Calculated properties

When Sr3ZrTi2O9 (P4/mmm, tetragonal) (biaxial ε_∥ = +1.6%, (001) plane) is calculated with rigid-ion Morse (force field), the elastic strain energy is 6.606 meV atom⁻¹ and the average in-plane stress (σ_xx + σ_yy)/2 (tensile > 0) is 4.941 GPa.
We ran GGA-PBE on ordered InHf0.5Zr0.5Si (P-3m1, trigonal) and found that its unit cell dimension a is 4.817 Å, its unit-cell parameter c is 5.820 Å, its D_calc is 7.889 g/cc and its ⟨d_NN⟩ is 2.824 Å.
When TaRuIrCo (Pmmm, orthorhombic) is calculated with GGA-PBEsol, the formation enthalpy is -0.39 eV per atom.
We ran GGA-PBE on Mo4Te3 (R-3m, rhombohedral) (biaxial ε_∥ = +1.6%, (0001) plane) and found that its strain along the (0001) plane normal is -0.678 %.
When ordered GaP0.75As0.25 (P-4m2, tetragonal) (biaxial ε_∥ = -2.4%, (001) plane) is calculated with GW (G0W0@PBEsol), the calculated band gap is 1.61 eV. In the lab, GaP0.75As0.25 (alloy, F-43m) shows a band gap of 2.12 eV (300 K, indirect, single-crystal epitaxial film, optical measurement).
We ran SCAN on ordered NaBr0.75Cl0.25 (Pm-3m, cubic) (biaxial ε_∥ = +2%, (001) plane) and found that its effective mass of electrons is 0.35 m0.
When TaWMo2 (P2/m, monoclinic) (biaxial ε_∥ = -1%, (001) plane) is calculated with revPBE, the calculated band gap is 0.00 eV.
We ran GGA-PBEsol on Fe3CoNi (R3m, rhombohedral) (under 1.5 GPa pressure) and found that its ΔV/V_0 is -1.038 %.
We ran PET-OMAD-S (machine-learned potential) on ordered Hf0.625Zr0.375N (Cm, monoclinic) and found that its volume per atom is 11.5 Å^3/atom.
We ran r²SCAN on SrCaZr2O6 (Imm2) and found that its unit cell dimension a is 5.801 Å, its unit cell dimension b is 8.101 Å, its unit-cell parameter c is 5.768 Å, its D_calc is 4.976 g/cc and its ⟨d_NN⟩ is 2.156 Å.
We ran GGA-PBEsol on Sr2TiNbO6 (P4/mmm, tetragonal) (under uniaxial strain of +3% in the [100] direction, other dimensions fixed) and found that its calculated band gap is 0.00 eV.
When ordered LaNiGa1.5Al0.5 (Amm2, orthorhombic) (biaxial ε_∥ = +1.5%, (010) plane) is calculated with GGA-PBE, the electronic density of states near the Fermi level (within about 0.2 eV) is 0.725 states/eV per atom, the elastic strain energy is 4.894 meV atom⁻¹ and the average in-plane stress (σ_xx + σ_yy)/2 (tensile > 0) is 2.489 GPa.
When InAlNSb (P3m1, trigonal) is calculated with GGA-PBE, the volume per atom is 22.7 Å^3/atom.
We ran WC on HfSF2 (P4/mmm, tetragonal) and found that its calculated band gap is 1.52 eV.
We ran GGA-PBE on CrCo3Si4 (R3) (remark: doubtful: it includes the strain energy of another functional's geometry) and found that its formation enthalpy is -0.46 eV per atom.
We ran DFT-LDA on Ba4Zr3SnO12 (Im-3m) and found that its effective mass of electrons is 0.62 m0.
When WMoO6 (P4/mmm) is calculated with PET-OMAD-S (machine-learned potential), the volume per atom is 13.7 Å^3/atom.
When ordered InSb0.5As0.5 (P-4m2, tetragonal) is calculated with r²SCAN, the volume per atom is 31.8 Å^3/atom.
When In2Al4PAs5 (Cm) is calculated with GGA-PBEsol, the calculated band gap is 1.18 eV.
When CaAgAs (P63/mmc, hexagonal) (with the lattice vectors of CaAuAs) is calculated with r²SCAN (remark: without LO-TO splitting), the highest phonon wavenumber at q = 0 (without LO–TO splitting) is 230 1/cm.
When La7Ir3 (P63mc, hexagonal) is calculated with MACE-MPA-0 (machine-learned potential), the volume per atom is 30.1 Å^3/atom.
When Ba2TiSnO6 (Fm-3m, cubic) is calculated with r2SCANh, the calculated smallest direct gap is 4.335 eV.
We ran GGA-PBE on BaPbSn2O6 (I-42m) (-3% biaxial strain in the (001) plane) and found that its strain along the (001) plane normal is 2.787 %.
When HFeSe2 (Pnnm, orthorhombic) (biaxial ε_∥ = +1%, (001) plane) is calculated with PET-OMat-S (machine-learned potential), the volume per atom is 14.3 Å^3/atom.
We ran GGA-PBE on ordered AlP0.5As0.25Sb0.25 (Pm, monoclinic) and found that its bulk modulus B_0 is 67 GPa.
We ran PET-MAD-S 1.6 (machine-learned potential) on TaNbO5 (Pm) (+2% biaxial strain in the (001) plane) and found that its volume per atom is 14.2 Å^3/atom.
We ran r²SCAN on a free-standing 2D crystal of ferrous bromide (FeBr2) and found that its electronic density of states near the Fermi level (within about 0.2 eV) is 0.874 states/eV per atom, its near-E_F spin polarization is -100 % and its max. atomic spin moment m_s is 3.584 Bohr magnetons.
When LiLaSnP2 (Pmmm, orthorhombic) is calculated with SevenNet-0 (machine-learned potential), the volume per atom is 21.8 Å^3/atom.
We ran RPBE on NaPd2O3 (R-3m, rhombohedral) (remark: doubtful: it includes the strain energy of another functional's geometry) and found that its formation enthalpy is -0.75 eV per atom.
We ran GGA-PBEsol on MnTi2O4 (Fd-3m) (+0.5% uniaxial strain along [110]) and found that its electronic density of states near the Fermi level (within about 0.4 eV) is 0.533 states/eV per atom, its near-E_F spin polarization is -31.36 %, its max. atomic spin moment m_s is 3.595 Bohr magnetons, its elastic strain energy is 0.115 meV atom⁻¹ and its uniaxial stress (tension positive) is 0.698 GPa.
We ran GGA-PBEsol on Y2Si2O7 (P21/m) and found that its calculated smallest direct gap is 5.290 eV.
When magnesium metasilicate (MgSiO3) (R32, rhombohedral) is calculated with PBE0@PBE, the calculated smallest direct gap is 8.017 eV. In the lab, MgSiO3 (enstatite, Pbca) shows a band gap of 8.8 eV (300 K, normal-incidence specular reflectance).